Simulation summary

HISS predicts that an As dangling-bond site (back-bonded to one As, one Ga and one In) with the As replaced by O, near the Al2O3/As-terminated In0.5Ga0.5As(001) interface (depth 1.3 Å in In0.5Ga0.5As from interface 2, between its lower As-terminated (001) face and Al2O3) (remark: one site in one model; one charge is only metastable; the defect moves or rebonds away from this site; the same calculation in HSE06 missed its lab check) has an energy of the +2/0 transition level relative to the valence-band edge of In0.5Ga0.5As of -0.57 eV.